First-principles data

RPBE predicts that HfPdAs(11-21) surface in No. 189 has a DFT (RPBE) adsorption energy for H* of -0.69 eV, a CO adsorption energy using the revised PBE functional of Hammer, Hansen and Nørskov of -1.77 eV and a ΔE_H* − ΔE_CO* from RPBE of 1.08 eV.

r²SCAN predicts that Li2SnO3 in C2/m has a shear modulus G of 57.7 GPa and a Young's modulus E of 145 GPa.

HSE06+D3 gives Be2Al3As3I4 in No. 5 a mean atomic volume of 26.2 Å³ per atom.

r²SCAN gives CsPt2P2(11-1) surface in No. 12 a surface energy γ of 0.37 J m-2.

r²SCAN predicts that Rb2PdF6 in No. 225 has a formation energy of -2.34 eV atom⁻¹.

LDA (rigid bands) gives H|Si3|Br at −1.5% strain with 8×10¹² holes per cm² an electric-field-induced change in Eg of -56 meV.

r2SCAN+U ΔSCF, scaled to measurement gives SrAl2S4 in No. 122 an est. lowest Eu(II) 4f-to-5d transition energy in absorption of 2.66 eV.

r2SCAN+rVV10 predicts that PbGeTe2 in No. 160 has a crystallographic density Dx of 7.29 g/cm^3 and an E_coh of 3.27 eV atom⁻¹.

NEVPT2 gives wolframite-type ScTaO4 in P2/c (ion: Cr3+, site: Sc) a position of the Cr³⁺ ⁴T_2 absorption band of 1.78 eV and a Cr(III) ⁴T1(F) vertical excitation energy of 2.79 eV.

r²SCAN gives Al4GeO2(AsO4)4 in No. 1 a crystallographic density Dx of 3.45 g/cm^3, an E_compound − E_competing phases of 22 meV per atom and an E_coh of 5.11 eV atom⁻¹.

r²SCAN predicts that Ta2SiAs2 in No. 119 has a crystallographic density Dx of 10.79 g/cm^3, an E_compound − E_competing phases of 10 meV per atom, an E_coh of 5.84 eV atom⁻¹ and a D(EF) of 0.22 per eV per atom.

r2SCAN+rVV10 gives PdV2Se6 in No. 12 an E_exf per unit area of 24.8 meV/Å².